Q: What does ωB97X-D3(BJ) give for BCl3 + CH3CH2OH → BCl2OCH2CH3 + HCl (gas-phase protonolysis)?
A: The distance between the newly bonded B and O atoms in the first product is 1.33 Å, the MBO(B–O) for the new bond in the first product is 1.50, the Hirshfeld charge q(B) in the first product is 0.21 e, the d(H–Cl) of the new bond in the second product is 1.28 Å and the Mayer bond order of the second product's new hydrogen–chlorine bond is 0.99.